DFT results

intermetallic Nb$_{2}$Zn$_{3}$Ga (R$\bar{3}$m, No. 166), neutral vacancy on the zinc sublattice ($\mathrm{V_{Zn}}$), 24-atom cell, from the pure elements
functional: r²SCAN+SOC
defect formation enthalpy ΔH$_{f}$: 1.82 eV

Sb$_{3}$AsP$_{12}$ (R3m, No. 160)
functional: rev-vdW-DF2
electronic density of states near the Fermi level (within about 0.4 eV): 0.217 states/eV per atom
formation energy referenced to the R3m phases of AsP$_{3}$ and SbP$_{3}$: 3.466 meV atom⁻¹

orthorhombic ruthenium diboride, zinc-for-ruthenium substitution ($\mathrm{Zn_{Ru}}$), 1 in 8
functional: GGA-PBEsol
electronic density of states near the Fermi level (within about 0.4 eV): 0.265 states/eV per atom

intermetallic MnFeNi$_{6}$ (P4/mmm, No. 123), palladium-for-nickel substitution ($\mathrm{Pd_{Ni}}$) (next to 2 Fe, 2 Mn and 8 Ni), 1 in 24
functional: r²SCAN
substitution energy E$_{sub}$: 0.16 eV

intermetallic MnPt$_{2}$Ni$_{9}$, (0001) surface slab, about 12 Å thick ({111} on the underlying cubic axes), with Fe for the outermost Ni
functional: GGA-PBEsol
net spin moment: 1.33 μB/atom

CuMoO4-III (P-1), (001) surface, 5.8 Å film
functional: HSE
remark: not the ground state
IP: 8.46 eV

NbGeAs (P4/nmm, No. 129), neutral niobium antisite on the germanium site ($\mathrm{Nb_{Ge}}$), 24-atom cell
functional: HSE12s
electronic density of states near the Fermi level (within about 0.4 eV): 0.261 states/eV per atom

intermetallic Sc$_{4}$Pd$_{2}$AuIn (R$\bar{3}$m, No. 166), (11$\bar{2}$0) surface, 11.8 Å film
functional: r²SCAN+SOC
remark: doubtful: it includes the strain energy of another functional's geometry
surface formation energy: 1.17 J/m2

calcium magnesium oxide (Ca$_{6}$Mg$_{2}$O) (Fm$\bar{3}$m, No. 225)
functional: MACE-MPA-0 (machine-learned potential)
remark: without LO-TO splitting
top zone-centre optical mode: 239 1/cm

intermetallic Sr$_{3}$MgAl$_{8}$ (R3m, No. 160)
functional: HISS
electronic density of states near the Fermi level (within about 0.4 eV): 0.450 states/eV per atom

intermetallic SrRuIr$_{2}$Ga$_{4}$ (R$\bar{3}$m, No. 166), barium-for-strontium substitution ($\mathrm{Ba_{Sr}}$), 1 in 4
functional: BEEF-vdW
remark: doubtful: it includes the strain energy of another functional's geometry
substitution energy E$_{sub}$: 0.30 eV

intermetallic MoRu$_{2}$Ni (Imm2, No. 44)
functional: r²SCAN
electronic density of states near the Fermi level (within about 0.2 eV): 1.127 states/eV per atom
average band velocity magnitude at E$_{F}$: 3.423 10⁵ m/s

Zn3STe2 (Cc)
functional: r²SCAN
CBM effective mass: 0.14 mₑ

intermetallic PtCo$_{2}$Cu$_{3}$ (Pm, No. 6)
functional: GGA-PBEsol
mean atomic volume: 11.8 Å3/atom

B$_{3}$P$_{2}$Sb (P3m1, No. 156), neutral vacancy on the phosphorus sublattice ($\mathrm{V_{P}}$) (site 4 of 4), 48-atom cell
functional: HSE
remark: doubtful: the cell, or its vacuum, may be too small for this result
calculated max. energy gap near E$_{F}$: 0.605 eV
calculated HOMO-LUMO gap: 0.605 eV
largest atomic spin magnetic moment: 0.362 μB

Sn$_{2}$Pt$_{2}$S$_{7}$Te (Cm, No. 8), neutral vacancy on the sulfur sublattice ($\mathrm{V_{S}}$) (site 5 of 5), 24-atom cell
functional: HSE
calculated max. energy gap near E$_{F}$: 0.565 eV
calculated HOMO-LUMO gap: 0.565 eV